DFT results

Task: estimate the r2SCAN molecular dynamics result for one impact of a neutral 50 eV Ar atom on (100)-oriented Si slab with a 2×1 reconstruction and every dimer atom singly terminated by Br (incidence at 75° to the normal, projectile path 1.18 Å from Br raised 2.1 Å above the top and 0.66 Å from Br raised 2.1 Å above the top, 0 K slab, depths from the highest atom of the host, negative above it) (remark: one trajectory, not a mean).
Answer: slab KE at t = 0.8 fs 0.00 eV, slab KE at t = 5 fs 0.00 eV, slab KE at t = 9.2 fs 0.00 eV, slab KE at t = 13.4 fs 0.00 eV, slab KE at t = 17.6 fs 0.00 eV and slab KE at t = 21.7 fs 0.00 eV

Task: estimate the r2SCAN molecular dynamics result for one impact of a neutral 25 eV Ar atom on aminated m-HfO₂(001) bearing 3.8 μ-NH₂ and 3.8 μ-OH per nm² (θ = 0°, aim point 0.1 Å from the topmost Hf atom, impact parameters 1.90 Å to H at 1.2 Å above the top and 1.82 Å to N at 0.4 Å above the top, T = 0 K, depth positive below the host's topmost atom and negative above) (remark: one trajectory, not a mean).
Answer: slab KE at t = 37.6 fs 8.50 eV, slab KE at t = 46.6 fs 9.11 eV, slab KE at t = 55.6 fs 7.34 eV, slab KE at t = 64.6 fs 5.93 eV, slab KE at t = 73.6 fs 4.85 eV and slab KE at t = 82 fs 4.55 eV